First-principles data

formula, system, method, "Z*(Hf), mean [e]", "Z*(N), mean [e]", "Z*(O), mean [e]"
"N-doped m-HfO2 (P21/c), 3.12% of anion sites substituted, with 1.56% compensating O vacancies", "clamped to the polar phase's (001) plane at -2% biaxial strain, in its own lowest orientation, Hf32O61N2 cell", r²SCAN+rVV10, 5.11, -3.09, -2.58